[a photovoltaic cell's simulation (drift-diffusion, with HSE06's gap and AMSET on r²SCAN's bands)] CdS2Zn [No. 33], light: 405, lifetime: 1, gap: HSE06, bands: semilocal: cell efficiency under the laser at 405 nm = 62.2 %, open-circuit voltage under the laser at 405 nm = 2.20 V, short-circuit current per watt under the laser at 405 nm = 321 mA/W, fill factor under the laser at 405 nm = 88 %